Calculated properties

Formula  System  Functional  Remark  LTC at 300 K with the defect modelled as massless and altering only the interatomic force constants [W m-1 K-1]
4H-silicon carbide  Ni_i, 4H polytype, charge +1, 1 unpaired electron, no free-carrier scattering, 1e20 defects/cm³, averaged over directions  PBEsol (partly with r²SCAN force constants) + T-matrix and Boltzmann transport  the same calculation in r2SCAN missed its lab check on dopants that give free carriers; the defect's scattering is probably a little low; leaves out scattering by the defect's spin or reorientation; rough, as its electronic state depends on the k-points; sensitive to a small gap between the defect's levels  290